Calculated properties

Compound, Space group, Case, Method, Remark, Formation enthalpy [eV atom⁻¹]
orthorhombic Ti4CN3, #65, -, DFT (PBEsol), -, -1.73
trigonal PdPtTe2, #164, -, SevenNet-0 (machine-learned potential), -, -0.35
SnSiC2, P-6m2, -, rev-vdW-DF2, -, 1.08
tetragonal Rb3TiF6, #139, -, DFT (PBEsol), -, -2.97
tetragonal TaWAl6, #123, -, DFT (r2SCAN), doubtful: it includes the strain energy of another functional's geometry, -0.26
trigonal GeBiSb3Te7, #156, -, rev-vdW-DF2, -, -0.14
rhombohedral Be3ZnS2Te2, #160, -, DFT (r2SCAN), -, -0.71
orthorhombic TiZr2WSi4, #25, -, revPBE, doubtful: it includes the strain energy of another functional's geometry, -0.38
rhombohedral PtAuIn4, #166, -, DFT (r2SCAN), doubtful: it includes the strain energy of another functional's geometry, -0.46
orthorhombic FePtNi2, #25, -, vdW-DF, -, -0.15
Sr2CaF6, Immm, -, DFT (PBE), doubtful: it includes the strain energy of another functional's geometry, -3.92
tetragonal CuZnO2, #129, -, DFT (PBE), doubtful: it includes the strain energy of another functional's geometry, -0.70
rhombohedral Sc2GaAlO6, #146, -, DFT (PBE), -, -2.91
trigonal ZrSSe, #164, -, PBE+D3(BJ), -, -1.51
tetragonal CoIn3, #136, -, DFT (PBE), doubtful: it includes the strain energy of another functional's geometry, 0.01
monoclinic ordered ZnTe0.75S0.25, #8, P1 order with 46% unlike pairs, PBE+D3(BJ), doubtful: it includes the strain energy of another functional's geometry, -0.46